Calculated properties

Compound, Symmetry, Case, Method, Result, measured
rock-salt LiCl, -, at a pressure of 5 GPa, DFT-PBE, G_VRH 30.92 GPa; Hill-averaged Young's modulus 77.43 GPa; elastic constant C11 94.25 GPa; elastic constant C12 30.94 GPa; elastic constant C44 30.44 GPa, "LiCl (NaCl structure, Fm-3m) at ambient pressure: Young's modulus 47.97 GPa (polycrystal, 298 K, Voigt-Reuss-Hill average of single-crystal constants, from single-crystal elastic constants), C44 24.6 GPa (single crystal, 298 K, adiabatic, ultrasonic); LiCl (rock salt, Fm-3m) at ambient pressure: shear modulus 20.04 GPa (300 K, Hill average of measured single-crystal constants, ultrasonic pulse), C12 22.6 GPa (single crystal); LiCl (rock-salt, Fm-3m) at ambient pressure: C11 49.4 GPa (single crystal, 298 K)"
hexagonal Mo₂CSi, P6̄m2, -, DFT (r2SCAN), formation energy per atom -0.1 eV per atom, -